DFT results

LAK run on HfNbB₄ (P6/mmm) finished: volume = 10 Å³ per atom
GFN1-xTB (tight binding) run on NbRu₃O₈ (Cmmm) finished: volume = 11 Å³ per atom
DFT-HSE06 run on KLiTe₂ (P6₃/mmc) finished: calculated smallest direct gap = 0.800 eV
HSE06@PBE run on Hf₄ZrSe₁₀ (P-3m1) finished: calculated band gap = 1.0 eV